Simulation summary

A 2D form of β-InSe (N = 2 layers) was studied in PBE+D3(BJ), where its mean nearest-neighbor separation equals 2.664 angstrom, its thickness d from the bottommost to the topmost atom equals 13.77 angstrom and its average interlayer distance d equals 8.387 angstrom.

Within DFT (r2SCAN), the (010) surface of ZrTi3O8 (Cmmm) (9.8 Å film) is found to have a computed E_gap of 1.90 eV.

ordered Hf0.8Ti0.2N (I4/mmm, No. 139) was studied in DFT-LDA, where its density of electronic states g(E) within roughly 0.4 eV on either side of the Fermi level equals 0.332 states/eV per atom.

Li6VBr4Cl4 (I4/mmm) was studied in DFT (PBEsol), where its magnetization M equals 0.20 Bohr magnetons per atom.